DFT results

compound & case & method & remark & ¹⁷O quadrupole coupling constant (C_Q) [MHz] \\
\hline
low-density amorphous InGaZnO$_{4}$ (4.75 g/cm³) & O atom (bonded to 1 In and 2 Ga; 3.09 Å from the defect) at an O vacancy (charge +2; the missing O was bonded to 1 In and 2 Ga; nearest metals Ga at 1.9 Å, Ga at 2.0 Å, In at 2.4 Å, Ga at 3.3 Å and Ga at 3.5 Å) & LAK on r2SCAN geometries & such values missed their lab check; a learned potential made the glass & 5.72 \\